compound & symmetry & case & method & density of states within about 0.2 eV of the Fermi energy [states/eV per atom] & total energy per atom referenced to zero strain [meV atom⁻¹] & mean biaxial stress (tension positive) [GPa] \\
\hline
Pt3 Te2 & R32 & ε_biax = +1.5% in the (11-20) plane & DFT (r2SCAN) & 0.303 & 4.640 & 2.355 \\